Computed values

r2SCAN+rVV10 gives a neutral In vacancy (6-fold site) in InGaO3 [Cm] (30-atom cell, from the pure elements) (remark: doubtful: it includes the strain energy of another functional's geometry) an E<sub>form</sub> of 9.40 eV.
PET-OMat-S (machine-learned potential) predicts that cubic ordered Mg<sub>0.25</sub>Zn<sub>0.75</sub>Te [P-43m] has an atomic volume of 30.8 Å3/atom.
HSE06+D4 predicts that monoclinic Ga<sub>2</sub>AlIn<sub>3</sub>N<sub>6</sub> [Cm] has a computed band-gap energy of 1.53 eV.
LAK predicts that a boron-on-phosphorus substitution (B_{P}) (site 4 of 5) in TaWMo3P5 [P3m1, trigonal] (1 in 20) has a D(E) averaged from about 0.4 eV below to about 0.4 eV above E<sub>F</sub> of 0.340 states/eV per atom.